Relaxed structures from a DFT study of interstitial Be at the Lomer edge dislocation in Si (Fd-3m)

They can include metastable forms and reference structures, such as a clean host or a free molecule. Learned potentials proposed many of the starting structures, and made any amorphous part.

The defect in the dipole's cell (BeSi560, charge +2), relaxed in r2SCAN:
561
Lattice="19.118 -19.3038 -1.9265 19.1181 19.3038 1.9234 0 0 15.3992" pbc="T T T"
Si 19.238 -17.235 0
Si 21.243 -15.854 -0.004
Si 17.452 -15.792 0.016
Si 15.902 -11.677 -0.004
Si 19.64 -11.728 -0.004
Si 23.471 -11.729 -0.004
Si 12.131 -11.562 -0.005
Si 25.445 -10.369 -0.002
Si 10.201 -10.294 -0.004
Si 14.055 -10.293 -0.004
Si 17.788 -10.314 -0.005
Si 21.556 -10.336 -0.004
Si 8.277 -6.472 -0.003
Si 12.111 -6.472 -0.003
Si 15.812 -6.307 -0.004
Si 19.506 -6.193 -0.003
Si 23.358 -6.176 0.003
Si 27.274 -6.101 0.036
Si 31.25 -5.996 -0.032
Si 10.195 -5.231 -0.003
Si 6.499 -5.017 -0.002
Si 13.892 -5.015 -0.003
Si 17.563 -4.805 -0.004
Si 21.365 -4.802 -0.003
Si 25.233 -4.751 0.002
Si 33.358 -4.715 -0.013
Si 29.181 -4.644 0.027
Si 9.011 -1.236 -0.003
Si 11.387 -1.235 -0.002
Si 5.441 -0.753 -0.001
Si 14.962 -0.753 -0.003
Si 1.592 -0.694 0.001
Si 18.824 -0.699 -0.002
Si 22.69 -0.664 -0.001
Si 26.617 -0.553 -0.001
Si 35.982 -0.644 0.003
Si 32.19 -0.399 0.074
Si 18.871 -18.583 1.919
Si 17.617 -14.455 1.937
Si 21.414 -14.486 1.922
Si 19.558 -13.084 1.928
Si 23.407 -13.127 1.922
Si 15.836 -12.99 1.921
Si 10.195 -9.016 1.921
Si 14.048 -9.011 1.921
Si 17.778 -8.98 1.921
Si 21.544 -8.95 1.923
Si 25.424 -8.955 1.937
Si 29.31 -8.912 1.918
Si 8.267 -7.746 1.923
Si 12.127 -7.744 1.922
Si 15.891 -7.618 1.922
Si 19.62 -7.557 1.922
Si 23.455 -7.571 1.927
Si 27.337 -7.52 1.947
Si 10.196 -3.987 1.922
Si 6.595 -3.717 1.923
Si 13.798 -3.715 1.921
Si 17.372 -3.449 1.92
Si 21.196 -3.429 1.92
Si 25.14 -3.343 1.919
Si 33.498 -3.329 1.915
Si 29.3 -3.099 1.889
Si 8.512 -2.468 1.921
Si 11.882 -2.467 1.923
Si 5.004 -2.086 1.922
Si 15.393 -2.084 1.921
Si 19.187 -2.041 1.922
Si 23.042 -2.015 1.921
Si 35.604 -2.004 1.917
Si 27.039 -1.898 1.917
Si 31.62 -1.869 1.889
Si 7.957 1.909 1.923
Si 12.447 1.909 1.922
Si 3.968 2.035 1.924
Si 16.442 2.032 1.923
Si 20.3 2.059 1.923
Si 24.1 2.095 1.923
Si 27.649 2.44 1.9
Si 31.022 2.473 1.914
Si 10.201 3.128 1.922
Si 6.064 3.357 1.922
Si 14.342 3.357 1.923
Si 18.289 3.445 1.923
Si 22.122 3.461 1.924
Si 25.728 3.696 1.912
Si 32.945 3.723 1.92
Si 29.324 3.977 1.913
Si 8.262 7.495 1.922
Si 12.134 7.5 1.921
Si 16.039 7.584 1.921
Si 19.883 7.566 1.922
Si 23.621 7.613 1.92
Si 27.386 7.738 1.919
Si 10.195 8.94 1.922
Si 14.06 8.953 1.92
Si 17.962 8.964 1.921
Si 21.735 8.981 1.921
Si 25.465 9.006 1.921
Si 23.694 12.994 1.923
Si 16.124 13.147 1.921
Si 19.996 13.11 1.924
Si 18.139 14.508 1.919
Si 21.946 14.496 1.921
Si 34.61 2.166 1.968
Si 19.221 -17.243 3.843
Si 21.231 -15.861 3.842
Si 17.411 -15.832 3.843
Si 15.898 -11.678 3.844
Si 19.646 -11.718 3.845
Si 12.127 -11.564 3.845
Si 10.198 -10.295 3.847
Si 14.051 -10.295 3.846
Si 17.786 -10.315 3.845
Si 21.561 -10.332 3.848
Si 8.277 -6.471 3.847
Si 12.113 -6.47 3.846
Si 15.82 -6.304 3.845
Si 19.524 -6.186 3.844
Si 23.39 -6.161 3.845
Si 27.348 -6.027 3.84
Si 31.28 -6.014 3.838
Si 10.196 -5.231 3.847
Si 6.497 -5.017 3.847
Si 13.897 -5.015 3.846
Si 17.575 -4.805 3.845
Si 21.39 -4.798 3.845
Si 25.283 -4.737 3.844
Si 33.35 -4.727 3.84
Si 29.316 -4.553 3.833
Si 9.008 -1.236 3.846
Si 11.386 -1.235 3.847
Si 5.429 -0.756 3.847
Si 14.968 -0.753 3.846
Si 1.565 -0.7 3.847
Si 18.837 -0.7 3.846
Si 22.715 -0.664 3.846
Si 35.932 -0.658 3.845
Si 26.664 -0.549 3.844
Si 31.989 -0.542 3.837
Si 7.558 0.558 3.846
Si 12.841 0.558 3.847
Si 3.623 0.68 3.846
Si 16.781 0.679 3.847
Si 20.658 0.716 3.847
Si 24.534 0.763 3.846
Si 34.128 0.78 3.844
Si 28.139 1.229 3.841
Si 30.523 1.239 3.839
Si 10.202 4.588 3.847
Si 6.184 4.753 3.847
Si 14.219 4.755 3.847
Si 18.109 4.816 3.847
Si 21.928 4.815 3.848
Si 25.623 5.002 3.839
Si 33.027 5.024 3.843
Si 29.32 5.222 3.84
Si 8.241 6.05 3.848
Si 12.16 6.053 3.847
Si 16.111 6.182 3.847
Si 19.981 6.199 3.848
Si 23.698 6.297 3.843
Si 27.402 6.462 3.843
Si 31.239 6.467 3.843
Si 21.735 10.316 3.848
Si 25.462 10.289 3.846
Si 14.056 10.395 3.84
Si 17.964 10.354 3.846
Si 16.048 11.745 3.845
Si 19.893 11.742 3.848
Si 23.622 11.681 3.847
Si 12.126 11.854 3.831
Si 18.321 15.877 3.846
Si 22.141 15.852 3.846
Si 20.334 17.264 3.845
Si 23.47 -11.733 3.851
Si 25.443 -10.375 3.857
Si 17.615 -14.458 5.75
Si 18.871 -18.583 5.768
Si 21.409 -14.493 5.766
Si 19.556 -13.088 5.76
Si 23.401 -13.138 5.767
Si 15.835 -12.992 5.767
Si 10.196 -9.015 5.77
Si 14.05 -9.009 5.769
Si 17.784 -8.977 5.767
Si 21.555 -8.943 5.77
Si 25.451 -8.925 5.769
Si 29.318 -8.908 5.769
Si 8.267 -7.745 5.771
Si 12.128 -7.744 5.771
Si 15.895 -7.617 5.769
Si 19.627 -7.554 5.768
Si 23.47 -7.56 5.77
Si 27.378 -7.468 5.769
Si 10.195 -3.986 5.771
Si 6.592 -3.716 5.772
Si 13.799 -3.714 5.77
Si 17.377 -3.449 5.768
Si 21.207 -3.428 5.769
Si 25.159 -3.34 5.769
Si 33.48 -3.334 5.769
Si 29.319 -3.102 5.769
Si 8.51 -2.469 5.771
Si 11.882 -2.467 5.772
Si 4.999 -2.087 5.771
Si 15.396 -2.085 5.77
Si 19.194 -2.042 5.771
Si 23.055 -2.016 5.769
Si 35.587 -2.012 5.768
Si 27.059 -1.896 5.769
Si 31.586 -1.886 5.768
Si 7.954 1.907 5.771
Si 12.449 1.908 5.771
Si 3.958 2.031 5.77
Si 16.445 2.032 5.771
Si 20.304 2.057 5.77
Si 24.108 2.092 5.77
Si 34.544 2.107 5.767
Si 27.639 2.461 5.768
Si 31.017 2.469 5.768
Si 10.201 3.126 5.771
Si 6.059 3.355 5.77
Si 14.344 3.357 5.772
Si 18.292 3.445 5.772
Si 22.126 3.458 5.772
Si 25.72 3.708 5.77
Si 32.935 3.721 5.767
Si 29.325 3.981 5.768
Si 8.266 7.497 5.772
Si 12.136 7.501 5.771
Si 16.038 7.587 5.77
Si 19.883 7.566 5.772
Si 23.624 7.608 5.771
Si 27.385 7.735 5.769
Si 10.201 8.944 5.771
Si 14.059 8.958 5.768
Si 17.962 8.965 5.772
Si 21.737 8.977 5.772
Si 25.466 9.004 5.771
Si 23.691 12.996 5.771
Si 16.123 13.148 5.769
Si 19.99 13.113 5.771
Si 18.128 14.505 5.77
Si 21.94 14.495 5.771
Si 19.237 -17.236 7.688
Si 21.242 -15.857 7.691
Si 17.452 -15.794 7.671
Si 15.902 -11.678 7.69
Si 19.639 -11.73 7.688
Si 23.469 -11.735 7.685
Si 12.131 -11.562 7.693
Si 25.442 -10.376 7.681
Si 10.201 -10.295 7.695
Si 14.055 -10.294 7.693
Si 17.788 -10.315 7.69
Si 21.555 -10.34 7.688
Si 8.277 -6.471 7.696
Si 12.113 -6.47 7.695
Si 15.82 -6.304 7.693
Si 19.523 -6.187 7.692
Si 23.39 -6.161 7.693
Si 27.348 -6.027 7.698
Si 31.281 -6.014 7.699
Si 10.196 -5.231 7.696
Si 6.497 -5.017 7.696
Si 13.897 -5.015 7.694
Si 17.575 -4.805 7.694
Si 21.39 -4.799 7.693
Si 25.283 -4.737 7.694
Si 33.35 -4.727 7.698
Si 29.317 -4.553 7.705
Si 9.008 -1.236 7.695
Si 11.386 -1.234 7.696
Si 5.429 -0.756 7.695
Si 14.968 -0.753 7.694
Si 1.565 -0.7 7.694
Si 18.837 -0.7 7.694
Si 22.715 -0.664 7.692
Si 35.932 -0.658 7.69
Si 26.664 -0.549 7.694
Si 31.989 -0.541 7.699
Si 7.558 0.558 7.695
Si 12.841 0.559 7.695
Si 3.623 0.68 7.695
Si 16.781 0.68 7.696
Si 20.658 0.716 7.695
Si 24.534 0.763 7.695
Si 34.128 0.781 7.69
Si 28.139 1.229 7.696
Si 30.523 1.239 7.697
Si 10.203 4.587 7.695
Si 6.185 4.752 7.694
Si 14.219 4.755 7.696
Si 18.108 4.817 7.696
Si 21.928 4.814 7.695
Si 25.623 5.001 7.701
Si 33.026 5.022 7.691
Si 29.319 5.221 7.696
Si 8.243 6.049 7.695
Si 12.161 6.053 7.695
Si 16.11 6.184 7.696
Si 19.981 6.198 7.696
Si 23.698 6.296 7.699
Si 27.402 6.461 7.695
Si 31.238 6.466 7.694
Si 21.734 10.317 7.696
Si 25.462 10.29 7.694
Si 14.062 10.39 7.695
Si 17.963 10.356 7.696
Si 16.047 11.747 7.696
Si 19.891 11.744 7.696
Si 23.621 11.682 7.695
Si 12.135 11.843 7.695
Si 18.311 15.875 7.695
Si 22.135 15.851 7.695
Si 20.325 17.261 7.694
Si 18.903 -18.575 9.616
Si 17.613 -14.463 9.614
Si 21.415 -14.487 9.616
Si 19.555 -13.089 9.616
Si 23.408 -13.128 9.616
Si 15.841 -12.988 9.616
Si 10.196 -9.016 9.619
Si 14.049 -9.011 9.618
Si 17.778 -8.981 9.615
Si 21.542 -8.954 9.613
Si 25.423 -8.956 9.601
Si 29.31 -8.912 9.62
Si 8.267 -7.746 9.62
Si 12.128 -7.745 9.619
Si 15.892 -7.619 9.617
Si 19.619 -7.558 9.615
Si 23.454 -7.574 9.609
Si 27.336 -7.52 9.591
Si 10.196 -3.987 9.62
Si 6.595 -3.717 9.621
Si 13.798 -3.715 9.618
Si 17.372 -3.45 9.617
Si 21.196 -3.429 9.617
Si 25.14 -3.343 9.618
Si 33.498 -3.329 9.622
Si 29.3 -3.099 9.648
Si 8.511 -2.468 9.62
Si 11.882 -2.468 9.62
Si 5.004 -2.086 9.621
Si 15.393 -2.084 9.619
Si 19.187 -2.041 9.619
Si 23.042 -2.015 9.618
Si 35.604 -2.004 9.619
Si 27.039 -1.898 9.621
Si 31.62 -1.869 9.648
Si 7.958 1.908 9.619
Si 12.448 1.909 9.62
Si 3.968 2.034 9.617
Si 16.442 2.032 9.62
Si 20.299 2.059 9.617
Si 24.1 2.095 9.617
Si 34.61 2.165 9.567
Si 27.649 2.44 9.637
Si 31.021 2.472 9.623
Si 10.202 3.127 9.619
Si 6.065 3.356 9.618
Si 14.342 3.357 9.621
Si 18.289 3.446 9.62
Si 22.121 3.461 9.62
Si 25.728 3.696 9.628
Si 32.944 3.722 9.615
Si 29.324 3.977 9.624
Si 8.265 7.496 9.618
Si 12.136 7.5 9.62
Si 16.038 7.586 9.622
Si 19.883 7.565 9.621
Si 23.621 7.612 9.621
Si 27.386 7.738 9.618
Si 10.2 8.944 9.62
Si 14.059 8.957 9.623
Si 17.962 8.964 9.621
Si 21.735 8.979 9.621
Si 25.465 9.005 9.619
Si 23.69 12.996 9.62
Si 16.123 13.148 9.622
Si 19.99 13.113 9.62
Si 18.128 14.505 9.621
Si 21.94 14.494 9.62
Si 19.239 -17.234 11.544
Si 21.244 -15.853 11.543
Si 17.439 -15.809 11.543
Si 15.903 -11.678 11.543
Si 19.641 -11.727 11.542
Si 23.472 -11.73 11.542
Si 12.133 -11.562 11.544
Si 25.445 -10.369 11.541
Si 10.202 -10.295 11.545
Si 14.056 -10.293 11.544
Si 17.788 -10.314 11.542
Si 21.557 -10.336 11.542
Si 8.277 -6.472 11.545
Si 12.111 -6.472 11.544
Si 15.813 -6.308 11.542
Si 19.506 -6.193 11.539
Si 23.357 -6.178 11.534
Si 27.274 -6.101 11.501
Si 10.195 -5.231 11.545
Si 6.499 -5.017 11.545
Si 13.892 -5.015 11.544
Si 17.563 -4.806 11.543
Si 21.364 -4.802 11.541
Si 25.233 -4.752 11.535
Si 29.181 -4.644 11.51
Si 9.011 -1.236 11.544
Si 11.387 -1.235 11.545
Si 5.441 -0.754 11.544
Si 14.962 -0.753 11.543
Si 1.592 -0.695 11.541
Si 18.823 -0.699 11.542
Si 22.689 -0.664 11.54
Si 26.616 -0.553 11.539
Si 35.981 -0.645 11.533
Si 32.19 -0.399 11.462
Si 7.565 0.561 11.544
Si 12.838 0.56 11.545
Si 3.639 0.684 11.543
Si 16.773 0.681 11.545
Si 20.644 0.718 11.543
Si 24.509 0.767 11.541
Si 34.244 0.874 11.483
Si 10.202 4.588 11.544
Si 6.185 4.753 11.543
Si 14.219 4.755 11.546
Si 18.109 4.815 11.546
Si 21.928 4.815 11.546
Si 25.623 5.004 11.547
Si 33.035 5.025 11.538
Si 29.324 5.23 11.543
Si 8.242 6.05 11.544
Si 12.16 6.053 11.545
Si 16.111 6.181 11.546
Si 19.981 6.198 11.546
Si 23.697 6.298 11.547
Si 27.403 6.465 11.544
Si 31.245 6.468 11.542
Si 21.734 10.317 11.545
Si 25.462 10.29 11.544
Si 17.964 10.354 11.545
Si 16.048 11.745 11.546
Si 19.892 11.743 11.544
Si 23.621 11.682 11.544
Si 18.321 15.877 11.545
Si 22.141 15.852 11.544
Si 20.334 17.264 11.544
Si 31.25 -5.996 11.569
Si 33.358 -4.715 11.551
Si 28.154 1.188 11.562
Si 30.554 1.235 11.555
Si 14.056 10.394 11.551
Si 12.126 11.854 11.559
Si 18.903 -18.574 13.472
Si 17.613 -14.462 13.472
Si 21.415 -14.486 13.469
Si 19.555 -13.089 13.469
Si 23.407 -13.128 13.469
Si 15.841 -12.987 13.47
Si 10.196 -9.015 13.47
Si 14.049 -9.011 13.469
Si 17.78 -8.98 13.468
Si 21.545 -8.95 13.468
Si 25.433 -8.94 13.469
Si 29.305 -8.916 13.469
Si 8.267 -7.745 13.471
Si 12.128 -7.744 13.47
Si 15.892 -7.617 13.469
Si 19.62 -7.555 13.468
Si 23.456 -7.566 13.468
Si 27.351 -7.495 13.469
Si 10.197 -3.99 13.471
Si 6.608 -3.72 13.472
Si 13.787 -3.719 13.469
Si 17.339 -3.455 13.468
Si 21.114 -3.443 13.468
Si 24.935 -3.38 13.468
Si 28.632 -3.398 13.468
Si 33.73 -3.346 13.468
Si 8.519 -2.468 13.47
Si 11.877 -2.467 13.471
Be 30.313 -2.205 13.463
Si 5.028 -2.084 13.471
Si 15.374 -2.083 13.47
Si 19.141 -2.042 13.47
Si 22.926 -2.023 13.469
Si 35.742 -2.007 13.468
Si 26.741 -1.934 13.469
Si 32.276 -1.558 13.468
Si 7.958 1.909 13.47
Si 12.448 1.908 13.47
Si 3.969 2.035 13.47
Si 16.442 2.032 13.471
Si 20.301 2.058 13.47
Si 24.103 2.096 13.47
Si 34.59 2.145 13.467
Si 27.656 2.449 13.468
Si 31.031 2.488 13.468
Si 10.202 3.128 13.47
Si 6.065 3.357 13.469
Si 14.342 3.357 13.471
Si 18.29 3.445 13.472
Si 22.123 3.46 13.472
Si 25.73 3.698 13.47
Si 32.953 3.731 13.467
Si 29.329 3.986 13.468
Si 8.262 7.495 13.469
Si 12.134 7.5 13.47
Si 16.039 7.584 13.471
Si 19.883 7.566 13.471
Si 23.621 7.614 13.47
Si 27.386 7.739 13.469
Si 10.195 8.94 13.47
Si 14.06 8.953 13.471
Si 17.962 8.964 13.471
Si 21.734 8.981 13.471
Si 25.465 9.007 13.47
Si 23.693 12.994 13.469
Si 16.124 13.147 13.469
Si 19.995 13.111 13.468
Si 18.138 14.509 13.471
Si 21.946 14.496 13.47
Si 7.565 0.561 15.396
Si 12.838 0.56 15.397
Si 3.639 0.685 15.397
Si 16.773 0.681 15.398
Si 20.644 0.718 15.398
Si 24.509 0.767 15.399
Si 28.154 1.188 15.374
Si 30.555 1.235 15.381
Si 10.202 4.588 15.396
Si 6.185 4.753 15.395
Si 14.219 4.755 15.396
Si 18.11 4.815 15.396
Si 21.929 4.814 15.396
Si 25.623 5.004 15.392
Si 33.035 5.025 15.395
Si 29.324 5.23 15.393
Si 8.241 6.05 15.395
Si 12.16 6.053 15.396
Si 16.111 6.181 15.396
Si 19.981 6.198 15.397
Si 23.697 6.298 15.395
Si 27.403 6.465 15.394
Si 31.245 6.469 15.394
Si 21.733 10.319 15.396
Si 25.461 10.291 15.395
Si 14.059 10.389 15.395
Si 17.963 10.356 15.396
Si 16.045 11.746 15.395
Si 19.89 11.746 15.395
Si 23.621 11.683 15.395
Si 12.124 11.834 15.395
Si 22.18 15.848 15.395
Si 18.422 15.871 15.395
Si 20.393 17.269 15.394
Si 34.244 0.874 15.451
